Calculated properties

LAK on r2SCAN geometries gives a Zn atom (bonded to 4 O; 3.16 Å from the defect) at interstitial H (charge -1; as a hydroxyl; nearest metals Zn at 2.5 Å, Zn at 2.5 Å, Zn at 2.7 Å, Zn at 3.2 Å and Zn at 3.6 Å) in low-density a-InGaZnO4 (ρ = 5.53 g/cm³) (remark: such values missed their lab check; a learned potential made the glass; it may ionize in a larger cell; metals trap two of the electrons, and in HSE06 such forms are almost never as stable as charge +1; includes a lasting rearrangement of the glass) an electric quadrupole interaction constant C_Q(⁶⁷Zn) of -29.3 MHz.